Simulation summary

## ordered Sn0.375Si0.625 in R3m
DFT (r2SCAN) results
remark: doubtful: it includes the strain energy of another functional's geometry
formation energy: 0.2 eV/atom

## Al2O5Zr in Cmcm
MACE-MPA-0 (machine-learned potential) results
formation energy: -3.2 eV/atom

## NiCu in P4/nmm
DFT (PBE) results
remark: doubtful: it includes the strain energy of another functional's geometry
formation energy: 0.0 eV/atom

## AgAuIn4Sn4 in C2
DFT (PBEsol) results
formation energy: -0.1 eV/atom

## BiSb in R3m
DFT (PBEsol) results
formation energy: 0.0 eV/atom

## ordered Si1.5Sn0.5C in P3m1
DFT (LDA) results
remark: doubtful: it includes the strain energy of another functional's geometry
formation energy: 0.1 eV/atom

## AuZr2 in I4/mmm
DFT (PBE) results
formation energy: -0.4 eV/atom

## ordered In0.25Sc0.5Al0.25N in P2/m
DFT (PBEsol) results
formation energy: -1.3 eV/atom

## CGeNbTi in R3m
PET-MAD-S 1.6 (machine-learned potential) results
formation energy: -0.7 eV/atom

## CGe5PbSi5 in Cm
LAK results
remark: doubtful: it includes the strain energy of another functional's geometry
formation energy: 0.2 eV/atom

## O2Sc2Se in I4/mmm
DFT (PBEsol) results
remark: doubtful: it includes the strain energy of another functional's geometry
formation energy: -3.0 eV/atom

## As6GeMg3Si2 in P31m
DFT (r2SCAN) results
formation energy: -0.2 eV/atom